Simulation summary

Sr3Al2O6 (space group No. 139), +1.2% equibiaxial strain in (100) by SevenNet-0 (machine-learned potential) -> energy relative to the unstrained structure 1.964 meV atom⁻¹, average in-plane stress (tensile positive) 1.942 GPa
Hg3SnSe2Br6 (space group No. 12) by r²SCAN -> electron effective mass 0.58 m0
La5Pb2O12 (space group C2/m) by HISS -> mean atomic volume 16.2 Å³/atom
Ru3PtNiAl5 (space group No. 99), strained +4.5% in shear between [001] and [100] by rev-vdW-DF2 -> DOS within ~0.2 eV of E_F 0.417 states/eV per atom
C12H10Cl2ZnN2O4 (space group No. 2) by r²SCAN+D3(BJ) -> mean atomic volume 10.3 Å³/atom
Fe3Co3Pt2 (space group Fmmm), -2.25% biaxial strain in the (010) plane by HSE -> computed E_g 0.00 eV
La2MoO6 (space group No. 121), at 3 GPa by r²SCAN -> ΔV/V -2.601 %
Cu4Rh (space group No. 87) by LDA -> DOS within ~0.2 eV of E_F 0.500 states/eV per atom
C8H8N2S2 (space group No. 15), at 3 GPa by TASK (remark: doubtful) -> electron effective mass 1.36 m0
CuZnGa2 (space group Cmcm) by r²SCAN -> mean atomic volume 15.3 Å³/atom
HfSi3C4 (space group No. 38), Pm site ordering by HSE -> median energy of optical transitions 6.921 eV, configurational energy (Amm2 ordering taken as zero) -0.001 meV atom⁻¹
SiI3At (space group Pmn21), at 2 GPa by DSH -> computed E_g 3.27 eV